Computed values

| Formula | Symmetry | System | Functional | Result |
|---|---|---|---|---|
| C2H9N11O8 | C2/c | at 2 GPa | r2SCAN+rVV10 | calculated bandgap 3.09 eV |
| HfZrCuAuSn4 | Pmm2 | - | DFT-LDA | density of electronic states g(E) within roughly 0.2 eV on either side of the Fermi level 0.483 states/eV per atom |
| GdInCl6 | C2/c | - | MACE-MPA-0+D3(BJ) (machine-learned potential) | bulk modulus 10 GPa |
| CuTi4Al5 | P4/mmm | strained +2.25% in shear between [001] and [110] | PET-OMat-S (machine-learned potential) | E_strained − E_unstrained 2.686 meV/atom; stress in shear 2.446 GPa |
| RuBi2O6 | C2/m | -0.8% biaxial strain parallel to (100) | r2SCAN meta-GGA | density of electronic states g(E) within roughly 0.4 eV on either side of the Fermi level 0.296 states/eV per atom; E_strained − E_unstrained 1.432 meV/atom; mean in-plane stress (negative in compression) -2.003 GPa |
| Y5O | R-3m | - | r2SCAN meta-GGA | elastic stiffness c33 114.0 GPa; elastic stiffness c44 16.41 GPa; Poisson's ratio (Voigt–Reuss–Hill average) 0.295; speed of sound (longitudinal, polycrystalline) 4.249 km/s; polycrystalline transverse sound velocity 2.290 km/s; elastic Debye temperature θD 254.6 K |
| Ru2Pt4CoCu | C222 | - | DFT-LDA | net magnetic moment μ 0.18 μB/atom |
| N | C2221 | under an applied pressure of 1 GPa | HSE06+D3 | V/N 18.2 Å3/atom |
| C14H24N2NiO15P4 | C2/c | under an applied pressure of 0.5 GPa | rVV10 | net magnetic moment μ 0.03 μB/atom |
| Co4NiSi5 | P4/m | - | SevenNet-l3i5 (machine-learned potential) | lowest zone-center optical phonon frequency (negative if imaginary) 17.68 cm-1 |
| HfSn2S6 | - | nanosheet, both in-plane lattice constants changed by +1.2% | HSE06@PBE | calculated bandgap 1.93 eV |
| Li2HgSiSSe3 | Cm | - | r2SCANh | optical absorption threshold at 10 per micron 2.962 eV; 589 nm reflectivity 20.04 %; real part of the complex refractive index at 589 nm 2.621; k (589 nm) 0.000; real part of the complex refractive index at 193 nm 2.392; k (193 nm) 1.315 |